Simulation summary

Q: What does LDA give for orthorhombic ordered Hf0.5Zr0.5IrW (Imm2) (remark: doubtful: the cell and its end members may not have kept one structure)?
A: The energy of mixing from HfZrW4 and HfZrIr4 in the F-43m structure is -68.17 meV/atom.

Q: What does r²SCAN+SOC give for orthorhombic Pb5Sn3Ru (Amm2) (remark: doubtful: the cell and its end members may not have kept one structure)?
A: The energy of mixing from RuSn8 and RuPb8 in the P-62m structure is 22.87 meV/atom.

Q: What does r²SCAN+D3(BJ) give for tetragonal HfGe2BiO8 (I-4m2)?
A: The volume is 12.3 Å³ per atom.

Task: estimate the r2SCAN result for orthorhombic AlCsSe2 (Ama2).
Answer: volume 38.8 Å³ per atom

Task: estimate the PBEsol result for titanium substituting for scandium in trigonal GaInScN3 (P-3m1) (1 out of 8) (remark: doubtful).
Answer: net spin moment of the cell 0.250 μB and largest spin moment on one atom 0.136 μB

Q: What does PBEsol give for the (110) surface plane of monoclinic AlTi4Sb (C2/m) (slab thickness = 3.4 Å)?
A: The surface energy is 2.03 J/m².

Task: estimate the TASK result for trigonal KGeVCl6 (P312).
Answer: largest spin moment on one atom 2.223 μB

Task: estimate the HSE06 result for orthorhombic PtSnO4 (Cmmm).
Answer: calculated band gap 1.44 eV